Calculated properties

## CsY2RbS4 (space group P-6m2, No. 187)
PBEsol results
electron effective mass m*: 0.51 mₑ

## Bi2SrS4 (space group R-3m, No. 166)
GAM results
electron effective mass m*: 0.34 mₑ